Formula; Theory; Nearest surface Cu distance from adsorbate C [Å]; Nearest surface Cu distance from adsorbate O [Å]; Longest C–C bond in the adsorbed species [Å]; C–O bond length in the adsorbate [Å]
CHCHCHCCHO_ads on copper (111); rev-vdW-DF2; 2.05; 2.01; 1.44; 1.26